Task: estimate the PBEsol result for α-CTa2 (space group P-3m1).
Answer: density of states N(E) averaged over approximately EF ± 0.2 eV 0.233 states/eV per atom and average vF 4.379 10⁵ m/s

Q: What does LDA give for Se on the S site (Se(S)) in spinel Co3S4 (dopant: Se, 6.25%)?
A: The density of states N(E) averaged over approximately EF ± 0.4 eV is 0.538 states/eV per atom.

Q: What does HSE06@PBE give for the (100) surface of AlTaO4 (space group C2/m) (11.6 Å film)?
A: The EA is 3.0 eV.

Task: estimate the PBEsol result for Sb4Se3Te3 (space group Cm).
Answer: E_form 0.0 eV per atom